Computed values

r²SCAN predicts that the 193Ir Mössbauer spectrum of IrInSn₂ (Cmcm) has a nuclear quadrupole splitting of Ir of -0.63 mm/s, a principal component of the electric field gradient at the iridium site of -3.73 ×10²¹ V/m² and an Ir quadrupolar asymmetry parameter η_Q of 0.80.

r²SCAN predicts that Rh₄B₃ (R-3m) has a ħω of the lowest plasmon of 13.14 eV and a width of the photon-energy range with hyperbolic dispersion of 0.00 eV.